Computed values

HSE run on Rh4CuAl3 in Pmmm, neutral Cu-on-Al antisite (14-fold site), 32-atom cell finished: near-Fermi-level density of states (DOS, window half-width ≈ 0.4 eV) = 0.336 states/eV per atom
r²SCAN run on CuAl2O4 spinel, sodium atom occupying a copper lattice site (NaCu), 1 in 4 finished: near-Fermi-level density of states (DOS, window half-width ≈ 0.4 eV) = 0.271 states/eV per atom, electron spin polarization in an energy window around E_F = -85.42 %, net spin magnetization integrated over the cell = 4 μB, largest on-site spin moment = 0.823 μB
WC run on Li8NbO6 in R-3 (remark: doubtful: a missing or small moment may come from starting with too little spin, or none) finished: near-Fermi-level density of states (DOS, window half-width ≈ 0.4 eV) = 0.413 states/eV per atom
GGA-PBEsol run on In8N3As5 in I-4m2, neutral arsenic vacancy (VAs) (site 1 of 2), 32-atom cell finished: near-Fermi-level density of states (DOS, window half-width ≈ 0.4 eV) = 0.240 states/eV per atom
r²SCAN+SOC run on Zr10AlSnSb4 in C2, neutral zirconium vacancy (VZr) (6-fold site), 32-atom cell finished: near-Fermi-level density of states (DOS, window half-width ≈ 0.4 eV) = 0.690 states/eV per atom
r²SCAN run on Pt7Cu5 in Pmm2, neutral Pt vacancy (site 5 of 5), 36-atom cell finished: near-Fermi-level density of states (DOS, window half-width ≈ 0.4 eV) = 0.706 states/eV per atom
HISS run on TaRu3 in P63/mmc, neutral Ta-on-Ru antisite, 24-atom cell finished: near-Fermi-level density of states (DOS, window half-width ≈ 0.4 eV) = 0.667 states/eV per atom
BEEF-vdW run on Ba3Au2In7 in C2/m, neutral B interstitial, 36-atom cell finished: near-Fermi-level density of states (DOS, window half-width ≈ 0.4 eV) = 0.464 states/eV per atom
LDA run on InB3P2As2 in Amm2 finished: near-Fermi-level density of states (DOS, window half-width ≈ 0.4 eV) = 0.055 states/eV per atom
GGA-PBEsol run on LiLaGe2 in Pnma, silicon atom occupying a germanium lattice site (SiGe) (4-fold site), 1 in 16 finished: near-Fermi-level density of states (DOS, window half-width ≈ 0.4 eV) = 0.291 states/eV per atom
GGA-PBEsol run on ordered Ta0.75Nb0.25Mo in P4/mmm, zirconium atom occupying a tantalum lattice site (ZrTa) (site 3 of 3), 1 in 12 finished: near-Fermi-level density of states (DOS, window half-width ≈ 0.4 eV) = 0.732 states/eV per atom
LDA run on 1T-ZrTe2 in P-3m1, titanium atom occupying a zirconium lattice site (TiZr), 25% Ti finished: near-Fermi-level density of states (DOS, window half-width ≈ 0.4 eV) = 0.395 states/eV per atom
r²SCAN run on Y5Ga3 in C2/m, neutral Y vacancy (site 4 of 4), 32-atom cell finished: near-Fermi-level density of states (DOS, window half-width ≈ 0.4 eV) = 0.859 states/eV per atom
GGA-PBEsol run on LaPd2Au in Pmma, strontium atom occupying a lanthanum lattice site (SrLa), 1 in 8 finished: near-Fermi-level density of states (DOS, window half-width ≈ 0.4 eV) = 0.391 states/eV per atom
HSE run on Hf2CoCu3Al2 in P3m1, Ni substituting for Cu (next to 3 Al, 3 Co, 1 Cu and 4 Hf), 1 in 12 finished: near-Fermi-level density of states (DOS, window half-width ≈ 0.4 eV) = 0.376 states/eV per atom
HSE run on Hf3Ge2 in P4/mbm, chromium atom occupying a germanium lattice site (CrGe), 1 in 12 finished: near-Fermi-level density of states (DOS, window half-width ≈ 0.4 eV) = 0.470 states/eV per atom